{"formula": "gaseous SnMe2(NMe2)", "case": "name: (dimethylamido)dimethyltin", "xc": "binary-encounter-Bethe (BEB) theory on Hartree-Fock orbitals with an ωB97M-V threshold", "remark": "not checked against measurements", "peak electron-impact TICS [Å²]": 18.0, "position of the maximum in the electron ionisation cross-section [eV]": 70}
{"formula": "gaseous Sb(vinyl)3", "case": "name: trivinylantimony", "xc": "binary-encounter-Bethe (BEB) theory on Hartree-Fock orbitals with an ωB97M-V threshold", "remark": "not checked against measurements", "peak electron-impact TICS [Å²]": 19.1, "position of the maximum in the electron ionisation cross-section [eV]": 67}
{"formula": "gaseous cyclohexene", "xc": "binary-encounter-Bethe (BEB) theory on Hartree-Fock orbitals with an ωB97M-V threshold", "peak electron-impact TICS [Å²]": 14.6}
{"formula": "gaseous InH2(NH3)", "case": "name: amminedihydridoindium", "xc": "binary-encounter-Bethe (BEB) theory on Hartree-Fock orbitals with an ωB97M-V threshold", "remark": "not checked against measurements", "peak electron-impact TICS [Å²]": 8.52, "position of the maximum in the electron ionisation cross-section [eV]": 68}
{"formula": "gaseous Si(vinyl)4", "case": "name: tetravinylsilane", "xc": "binary-encounter-Bethe (BEB) theory on Hartree-Fock orbitals with an ωB97M-V threshold", "remark": "not checked against measurements", "peak electron-impact TICS [Å²]": 22.2, "position of the maximum in the electron ionisation cross-section [eV]": 71}
{"formula": "gaseous LaO", "case": "name: lanthanum monoxide", "xc": "binary-encounter-Bethe (BEB) theory on Hartree-Fock orbitals with an ωB97M-V threshold", "remark": "not checked against measurements; Hartree-Fock's electronic state may differ from DFT's", "peak electron-impact TICS [Å²]": 8.25, "position of the maximum in the electron ionisation cross-section [eV]": 56}
{"formula": "gaseous Mo(C2H4)(CO)2", "case": "name: dicarbonyl(ethylene)molybdenum", "xc": "binary-encounter-Bethe (BEB) theory on Hartree-Fock orbitals with an ωB97M-V threshold", "remark": "not checked against measurements; Hartree-Fock's electronic state may differ from DFT's", "peak electron-impact TICS [Å²]": 17.0, "position of the maximum in the electron ionisation cross-section [eV]": 77}
{"formula": "gaseous SnH2(NH2)2", "case": "name: diamidodihydridotin", "xc": "binary-encounter-Bethe (BEB) theory on Hartree-Fock orbitals with an ωB97M-V threshold", "remark": "not checked against measurements", "peak electron-impact TICS [Å²]": 9.68, "position of the maximum in the electron ionisation cross-section [eV]": 70}
{"formula": "gaseous BH(NEt2)", "case": "name: (diethylamido)hydridoboron", "xc": "binary-encounter-Bethe (BEB) theory on Hartree-Fock orbitals with an ωB97M-V threshold", "remark": "not checked against measurements", "peak electron-impact TICS [Å²]": 14.9, "position of the maximum in the electron ionisation cross-section [eV]": 74}
{"formula": "gaseous MoCl", "case": "name: molybdenum monochloride", "xc": "binary-encounter-Bethe (BEB) theory on Hartree-Fock orbitals with an ωB97M-V threshold", "remark": "not checked against measurements; Hartree-Fock's electronic state may differ from DFT's", "peak electron-impact TICS [Å²]": 9.20, "position of the maximum in the electron ionisation cross-section [eV]": 64}
{"formula": "gaseous IrMeCl2", "case": "name: dichloro(methyl)iridium", "xc": "binary-encounter-Bethe (BEB) theory on Hartree-Fock orbitals with an ωB97M-V threshold", "remark": "not checked against measurements; Hartree-Fock's electronic state may differ from DFT's", "peak electron-impact TICS [Å²]": 13.9, "position of the maximum in the electron ionisation cross-section [eV]": 75}
{"formula": "gaseous GeMe3(NEt2)", "case": "name: (diethylamino)trimethylgermane", "xc": "binary-encounter-Bethe (BEB) theory on Hartree-Fock orbitals with an ωB97M-V threshold", "remark": "not checked against measurements", "peak electron-impact TICS [Å²]": 25.2, "position of the maximum in the electron ionisation cross-section [eV]": 73}
{"formula": "gaseous SbH", "case": "name: antimony monohydride", "xc": "binary-encounter-Bethe (BEB) theory on Hartree-Fock orbitals with an ωB97M-V threshold", "remark": "not checked against measurements", "peak electron-impact TICS [Å²]": 5.91, "position of the maximum in the electron ionisation cross-section [eV]": 46}
{"formula": "gaseous ZnMe(SiCl3)", "case": "name: methyl(trichlorosilyl)zinc", "xc": "binary-encounter-Bethe (BEB) theory on Hartree-Fock orbitals with an ωB97M-V threshold", "remark": "not checked against measurements", "peak electron-impact TICS [Å²]": 17.4, "position of the maximum in the electron ionisation cross-section [eV]": 72}
{"formula": "gaseous ZrHCl", "case": "name: chlorohydridozirconium", "xc": "binary-encounter-Bethe (BEB) theory on Hartree-Fock orbitals with an ωB97M-V threshold", "remark": "not checked against measurements; Hartree-Fock's electronic state may differ from DFT's", "peak electron-impact TICS [Å²]": 9.06, "position of the maximum in the electron ionisation cross-section [eV]": 60}
{"formula": "gaseous SiH(NH2)", "case": "name: amidohydridosilicon", "xc": "binary-encounter-Bethe (BEB) theory on Hartree-Fock orbitals with an ωB97M-V threshold", "remark": "not checked against measurements", "peak electron-impact TICS [Å²]": 6.64, "position of the maximum in the electron ionisation cross-section [eV]": 62}
{"formula": "gaseous RuEt(CO)2", "case": "name: dicarbonyl(ethyl)ruthenium", "xc": "binary-encounter-Bethe (BEB) theory on Hartree-Fock orbitals with an ωB97M-V threshold", "remark": "not checked against measurements; Hartree-Fock's electronic state may differ from DFT's", "peak electron-impact TICS [Å²]": 15.9, "position of the maximum in the electron ionisation cross-section [eV]": 83}
{"formula": "gaseous AgS", "case": "name: silver monosulfide", "xc": "binary-encounter-Bethe (BEB) theory on Hartree-Fock orbitals with an ωB97M-V threshold", "remark": "not checked against measurements; Hartree-Fock's electronic state may differ from DFT's", "peak electron-impact TICS [Å²]": 9.21, "position of the maximum in the electron ionisation cross-section [eV]": 66}
{"formula": "gaseous Mo(acac)2", "case": "name: bis(acetylacetonato)molybdenum", "xc": "binary-encounter-Bethe (BEB) theory on Hartree-Fock orbitals with an ωB97M-V threshold", "remark": "not checked against measurements; Hartree-Fock's electronic state may differ from DFT's", "peak electron-impact TICS [Å²]": 32.8, "position of the maximum in the electron ionisation cross-section [eV]": 82}
{"formula": "gaseous Si(nBu)Cl3", "case": "name: butyltrichlorosilane", "xc": "binary-encounter-Bethe (BEB) theory on Hartree-Fock orbitals with an ωB97M-V threshold", "remark": "not checked against measurements", "peak electron-impact TICS [Å²]": 21.6, "position of the maximum in the electron ionisation cross-section [eV]": 74}
{"formula": "gaseous Mo(PF3)2", "case": "name: bis(trifluorophosphine)molybdenum", "xc": "binary-encounter-Bethe (BEB) theory on Hartree-Fock orbitals with an ωB97M-V threshold", "remark": "not checked against measurements; Hartree-Fock's electronic state may differ from DFT's; a ground state's spin is unsure", "peak electron-impact TICS [Å²]": 15.9, "position of the maximum in the electron ionisation cross-section [eV]": 96}
{"formula": "gaseous Hf(NMe2)2(OMe)", "case": "name: bis(dimethylamido)(methoxo)hafnium", "xc": "binary-encounter-Bethe (BEB) theory on Hartree-Fock orbitals with an ωB97M-V threshold", "remark": "not checked against measurements; Hartree-Fock's electronic state may differ from DFT's", "peak electron-impact TICS [Å²]": 24.6, "position of the maximum in the electron ionisation cross-section [eV]": 75}
{"formula": "gaseous MoCp(allyl)", "case": "name: (allyl)(cyclopentadienyl)molybdenum", "xc": "binary-encounter-Bethe (BEB) theory on Hartree-Fock orbitals with an ωB97M-V threshold", "remark": "not checked against measurements; Hartree-Fock's electronic state may differ from DFT's; a ground state's spin is unsure", "peak electron-impact TICS [Å²]": 24.1, "position of the maximum in the electron ionisation cross-section [eV]": 72}
{"formula": "gaseous iPrOH", "case": "name: isopropanol", "xc": "binary-encounter-Bethe (BEB) theory on Hartree-Fock orbitals with an ωB97M-V threshold", "peak electron-impact TICS [Å²]": 9.70}